When the gas-phase reaction WO2I2 + NH3 → WO2I(NH2) + HI is calculated with ωB97M(2)//PBE0-D3(BJ) (remark: not checked against measurements; the barrier from the reactants' complex may be much higher), the enthalpy of activation, ΔH‡, at T = 298 K for a single step, with separated reactants as the zero of enthalpy is 78.7 kJ mol⁻¹.
When a surface Cu atom (bonded to 9 Cu, and to Al of the adsorbate; level with the adsorbate-free surface's top heavy atom; one of 2 alike) beside intact adsorbed AlMe2F on bare Cu(111) (coverage 1.14 per nm²) is calculated with r2SCAN on r2SCAN+rVV10 geometries, the Bader charge on Cu in the ground state is -0.14 e and the Q_Bader of Cu (final state, incl. core-hole charge) is 0.36 e.
We ran LAK on r2SCAN geometries on an O atom (bonded to 3 In and 1 Ga at 1.91 to 2.58 Å) in amorphous indium gallium oxide with an atomic In:Ga ratio of 3:1 (melt-quench model no. 2, without defects) (remark: such values missed their lab check; a learned potential made the glass) and found that its ¹⁷O quadrupole coupling constant (C_Q) is -2.25 MHz.
We ran r2SCAN+rVV10 on Hf(NMe2)4 adsorbed on amorphous HfO2 with 6.7 F per nm² (molecular adsorption, coverage 0.84 nm⁻²) (remark: one small patch, and a learned potential made the glass; the surface is metastable, as it has a lower form) and found that its net QTAIM charge of the adsorbate is 0.20 e and its adsorbate-induced shift of the vacuum level is -1.32 eV.
When an In atom (neighbours O at 2.10, 2.11, 2.12, 2.19 and 2.43 Å; nearest metal Ga at 3.33 Å; 2.53 Å from the defect) at an O vacancy (charge +1; the missing O was bonded to 3 In and 1 Ga; nearest metals In at 2.1 Å, In at 2.3 Å, Ga at 2.3 Å, In at 2.5 Å and Ga at 3.4 Å) in InGaZnO4 in the amorphous phase is calculated with LAK on r2SCAN geometries (remark: not checked against measurements; a learned potential made the glass; it may ionize in a larger cell; the isotropic part lacks core polarization; this form is never the stable one in HSE06), the ¹¹⁵In isotropic hyperfine coupling constant is 601 MHz, the principal value of A(¹¹⁵In) with the smallest magnitude is 599 MHz, the ¹¹⁵In A-tensor principal value (middle by absolute value) is 599 MHz and the largest-magnitude eigenvalue of the In-115 hyperfine matrix is 605 MHz.
We ran PBEsol on PdP3 (Im-3) (at the r2SCAN equilibrium geometry) and found that its Fermi velocity averaged over the Fermi surface is 3.07 ×10⁵ m/s.
When two H at a single O vacancy site in amorphous In Ga Zn oxide with In, Ga and Zn in the atomic ratio 1:2:1 (sample size 8 (sites that can act as electron traps), Fermi level at EC) is calculated with HSE06 (remark: a learned potential made the glass; not checked against measurements), the fraction of sites where charge state +2 has the lowest formation energy is 100 %.
We ran HSE06 on a complex of an interstitial hydrogen atom and an aluminum-on-silicon substitution in α-quartz SiO2 (P3221) (charge -1, spin 1/2, about C1 symmetry, nucleus: O with 2 Si at 1.60 to 1.61 Å, 2.34 Å from the atom with the most spin) (remark: this charge is never the stable one) and found that its ¹⁷O Fermi contact term is -30.4 MHz, its anisotropic part b of the ¹⁷O hyperfine interaction (A∥ = a_iso + 2b) is -4.12 MHz, its quadrupolar coupling constant χ of oxygen-17 is -5.61 MHz, its asymmetry of the EFG tensor is 0.09, its site spin magnetisation (Voronoi-cell integration) is 0.024 electrons and its s contribution to the site's PAW-sphere spin magnetisation is 0.003 electrons.
When the reaction GeCl2(g) → GeCl2* (addition to dangling bonds; the Ge atom bridges the two sites) at the two atoms of one dimer (bare Ge and bare Ge) on clean Ge(001)-(2×1) surface (A = 2.56 nm² per surface cell) is calculated with r2SCAN+rVV10 (remark: not checked against measurements), the reaction energy relative to the separated reactants is -1.40 eV.
We ran rev-vdW-DF2 on SiBr* on Si-terminated t-WSi2(112) and found that its shortest adsorbate-surface Si-Si bond length is 2.30 Å, its closest Si(ads)–W(surf) contact is 2.51 Å and its adsorbate Si–Br bond length is 2.25 Å.
When the reaction B-N + H2 → B-H + H-N of one molecule with one B-N bond in amorphous sp²-BN (single typical site: bond length 1.46 Å, B under attack with 3 N neighbors, departing N with 3 B neighbors and angles to the bond of 119° and 129°) is calculated with r2SCAN on r2SCAN+rVV10 geometries (remark: the same calculation in r2SCAN+rVV10 missed its lab check on reaction energies; the glass is a bond-switching model; the attacked bond doesn't fully break), the ΔEr with respect to the isolated gas molecule and the empty glass host (exothermic if < 0) is 0.88 eV.
When atomic H adsorbed on Mo(110) precovered with 2.3 PhEt per nm² (1.75 nm² cell, PhEt: ethylbenzene) is calculated with rev-vdW-DF2, the closest H(ads)–Mo(surf) contact is 1.92 Å.
We ran RPBE on H diffusion along the Σ5 (310)[001] symmetric tilt grain boundary in fcc Ag (remark: the same calculation in r2SCAN missed its lab check) and found that its ΔE_sub of H relative to the most stable H state there is 0.35 eV and its interstitial H energy relative to the most stable H site there is 0.00 eV.
We ran r2SCAN+rVV10 on the reaction N-H* + MoCl5 → N-MoCl4* + HCl at a full inhibitor layer of trichloro(propyl)silane (bound by Si(nPr)Cl3 + H* → SiC3H7Cl2* + HCl; 2.6 per nm²) on amorphous Si3N4 surface with 4.3 NH2 nm⁻² and 4.3 NH nm⁻² (A = 1.16 nm² per cell) (remark: not checked against measurements; from a constrained structure, not a true saddle; its edge-sharing tetrahedra may be unusually reactive; one patch of a glass that a learned potential made; the slab has a lower form) and found that its apparent barrier (transition state vs. separated reactants) is 1.11 eV, its energy barrier with respect to the adsorbed state is 1.87 eV and its inhibitor-induced shift in transition-state energy (inhibited minus uninhibited surface, each at its best site) is 2.10 eV.
When thermal atomic layer deposition of TaSi2 from sequential pulses of Ta((CH3)3CN)(N(CH3)2)3 and SiH3CH3 on the Si-terminated TaSi2(10-12) surface (doses: 10 Pa for 2 s then 100 Pa for 10 s, with 5 s purges) is calculated with a mean-field microkinetic model on optB88-vdW//rev-vdW-DF2 (worse than guessing on published processes) (remark: this model missed its lab check; growth from the precursor alone may be false; the model has no sink for the precursor's carbon, so any that stays limits growth; saturation is unsure, as dense layers rebuild the surface; no growth of TaSi2, with solid TaC favoured; that may be false, as this functional puts deposition too far uphill), the net Si loading per cycle at T = 100 °C is 0.00 atoms/nm² and the net Ta loading per cycle at T = 100 °C is 0.00 atoms/nm².
We ran CCSD(T)//ωB97X-D3(BJ) on the RuO2I + I channel of gas-phase RuO2I2 dissociation (remark: not checked against measurements; some of this molecule's thresholds have a large triples correction) and found that its 0 K bond dissociation energy is 1.57 eV.
We ran non-spin-polarized r2SCAN+rVV10//rev-vdW-DF2 on the reaction Ni(cyclo[C(CHCH3)CHCHCHCH])* → Ni* + cyclo[C(CHCH3)CHCHCHCH]* on NiSi2(111) (remark: the same calculation in rev-vdW-DF2 missed its lab check; these minima needn't be the lowest) and found that its Ea,fwd (from the adjacent pre-TS minimum) is 0.060 eV and its Ea,rev from the local minimum directly following the TS is 0.143 eV.
When F-doped amorphous In-Ga-O (one F_O, In:Ga = 2:1) (mean over sites, Fermi level at the conduction band minimum, against ½F2 and ½O2) is calculated with HISS (remark: a learned potential made the glass; not checked against measurements; some of its traps are shallow in r2SCAN, and may ionise in a larger cell), the formation energy in charge state -1 is 0.94 eV.
We ran ωB97X-D3(BJ) on gaseous Sn(NMe2) (name: (dimethylamido)tin) and found that its Hirshfeld charge on Sn is 0.17 e, its net charge on the dimethylamino ligand from Hirshfeld population analysis is -0.17 e, its Hirshfeld spin population on the Sn atom is 0.92 and its Hirshfeld spin on the dimethylamide ligand is 0.08.
We ran optB88-vdW//r2SCAN+rVV10 on tetrakis(ethylmethylamido)hafnium adsorbed on a full inhibitor layer of bis(dimethylamino)dimethylsilane (bound by SiMe2(NMe2)2 → SiC6H17N2* + ½ H2; 1.9 per nm²), less one molecule per cell, on bare ruthenium(0001) (A = 1.57 nm² per cell) (remark: not checked against measurements) and found that its adsorption energy for molecular (undissociated) adsorption, negative if favourable is -1.58 eV.
We ran HSE06-D3(BJ)//r2SCAN+rVV10 on the reaction Mo(CO)6 → Mo(CO)5* + CO at a full inhibitor layer of (dimethylamino)trimethylsilane (bound by SiMe3(NMe2) + H* → SiC3H9* + C2H7N; 2.7 per nm²) on OH-terminated amorphous Al2O3 (7.2 OH nm⁻²) (A = 1.11 nm² per cell) (remark: not checked against measurements; one patch of a glass that a learned potential made; the slab has a lower form) and found that its energy of the adsorbed products relative to the separated reactants is 1.51 eV.
When an H2O impurity (one molecule, intact or as two OH) in amorphous 2:1:2 In-Ga-Zn oxide (at a site beside a void where it rests at charge 0 as two hydroxyls, with O bonded to Zn at 2.09 Å, In at 2.25 Å, In at 2.29 Å, and O bonded to Zn at 1.95 Å, In at 2.30 Å) is calculated with HSE06 (relaxed in HSE06) (remark: a learned potential made the glass; not checked against measurements, and a related check on crystals missed; one site in one model), the reaction energy for dissociation of the molecule into two hydroxyls is -0.14 eV.
When a tantalum-on-yttrium substitution in cubic Y2O3 (substitutional on Wyckoff letter d (multiplicity 24), surrounded by 6 oxygen atoms averaging 2.28 Å away) is calculated with G0W0@r2SCAN + r2SCAN relaxation energies (remark: spin-orbit coupling matters here, and is left out; less sure for a partly filled d or f shell; the carriers may be the host's own; a charge may not be stable; the host's gap may be too narrow; not converged with the cell's size; not checked against measurements), the (0/−) thermodynamic transition level above the valence band edge is 5.56 eV.
When the initial uptake of MoCl5 after the inhibitor acetylacetone (enol) (100 Pa; a layer with a one-molecule gap in each cell wherever it stays) on clean Mo(110) vs. hydroxylated m-ZrO2(-111) with 4.5 bridging OH/nm² (at 10 Pa precursor) is calculated with transition-state theory on rev-vdW-DF2//r2SCAN+rVV10 (no better than guessing on published processes) (remark: this method missed its lab check on sticking probabilities; first steps on ideal surfaces, not a film's selectivity; the limits are for a further step that takes 1 s or no time; this approach missed its lab check on selectivity; uptake on Mo(110) may be too high; uptake on ZrO2 may be too high), the minimum log10 ratio of the uptake rate on Mo(110) to that on ZrO2 at 250 °C is 0.0, the minimum log10 ratio of the uptake rate on Mo(110) to that on ZrO2 at 400 °C is 0.0, the minimum log10 ratio of the uptake rate on Mo(110) to that on ZrO2 at 550 °C is -3.0, the upper bound for the uptake rate on Mo(110) relative to that on ZrO2, as log10, at 250 °C is 4.3, the upper bound for the uptake rate on Mo(110) relative to that on ZrO2, as log10, at 400 °C is 5.8 and the upper bound for the uptake rate on Mo(110) relative to that on ZrO2, as log10, at 550 °C is 5.7.